DFT results

When the band of the rock of CH3 bonded to Si (the highest in wavenumber of 3 such; 3 modes per cell) at the reacting site before the step O-SiMe3* + Al2Me6 → O-Al2Me5* + SiMe4 (earlier: SiMe3(NMe2) binds at O-H and loses NMe2 as HNMe2) on α-cristobalite SiO2(101) with 4.9 single silanols per nm² (1.6 nm² cell) is calculated with DFT (PBEsol) (remark: such values missed their lab check in r2SCAN+rVV10), the intensity-weighted mean harmonic frequency is 832 cm⁻¹.